According to PET-OMAD-S (machine-learned potential), HfSi2GeO8 in No. 35 has a bulk modulus of 246 GPa.
At the PET-MAD-S 1.6 (machine-learned potential) level, sodium silver fluoride (Na2AgF3) in No. 71 shows a bulk modulus of 56 GPa.
At the DFT (PBEsol) level, PdAl2 in Fm-3m shows a bulk modulus of 120 GPa.
At the hybrid DFT (HSE06) level, ordered Ba0.5Ca0.5Cu2Si2 in No. 65 shows a bulk modulus of 83 GPa.
According to MACE-MPA-0 (machine-learned potential), Sc4SnN2Se in P-6m2 has a bulk modulus of 112 GPa.
At the MACE-MPA-0 (machine-learned potential) level, BaAuZn2Ga in I4mm shows a bulk modulus of 45 GPa.
According to PET-OMat-S (machine-learned potential), the Ir-Rh-Sn compound IrRhSn4 in No. 123 has a bulk modulus of 103 GPa.
At the PET-OMat-S (machine-learned potential) level, TiSi3C4 in No. 156 shows a bulk modulus of 188 GPa.
At the DFT (PBEsol) level, VSnAsO6 in No. 149 (remark: not the ground state) shows a bulk modulus of 156 GPa.
According to HISS, the Sc-Ag-Zn compound ScAg2Zn in No. 225 has a bulk modulus of 91 GPa.
According to DFT (r2SCAN), yttrium scandium vanadium oxide (YScV2O8) in No. 119 has a bulk modulus of 151 GPa.
At the vdW-DF-cx level, TlSiTe3 in No. 162 shows a bulk modulus of 36 GPa.
At the hybrid DFT (HSE06) level, niobium molybdenum silicide (Nb4MoSi) in No. 65 shows a bulk modulus of 202 GPa.
According to MACE-MPA-0 (machine-learned potential), ordered In0.5Ga0.5Y2As3 in No. 8 has a bulk modulus of 50 GPa.
According to SevenNet-l3i5 (machine-learned potential), Ta2Os in P-3m1 has a bulk modulus of 254 GPa.
According to DFT (PBEsol), sodium thallium indium fluoride (Na2TlInF6) in No. 146 has a bulk modulus of 33 GPa.
At the PET-OMat-S (machine-learned potential) level, barium aluminum germanide (Ba2Al7Ge) in No. 115 shows a bulk modulus of 51 GPa.
At the DFT (PBEsol) level, scandium zirconium antimonide (Sc3ZrSb2) in No. 115 shows a bulk modulus of 86 GPa.
According to DFT (PBEsol), Cs2CuAuI6 in I4/mmm has a bulk modulus of 14 GPa.
According to PET-OMat-S (machine-learned potential), the Ta-Mo-Rh-Pt compound TaMoRhPt in No. 47 has a bulk modulus of 242 GPa.
At the rVV10 level, Nb3WS8 in R-3m shows a bulk modulus of 47 GPa.
According to rev-vdW-DF2, SrIr3Ga2 in P6/mmm has a bulk modulus of 158 GPa.
At the DFT (PBEsol) level, strontium zinc phosphide (SrZn2P2) in No. 164 shows a bulk modulus of 71 GPa.
At the rVV10 level, ordered AsSeI0.25Br0.75 in No. 8 shows a bulk modulus of 24 GPa.